First-principles data

2D heterostructure WTeSe/MoSTe by r2SCAN+rVV10 with HSE06 band edges -> CBO (WTeSe relative to MoSTe) -0.588 eV
cubic HfO$_{2}$(111)/AlGaN$_{2}$(010) [wurtzite (10-10)] by r2SCAN+rVV10 with HSE06 band edges -> VBO (HfO$_{2}$ relative to AlGaN$_{2}$) -1.21 eV, CBO (HfO$_{2}$ relative to AlGaN$_{2}$) -0.171 eV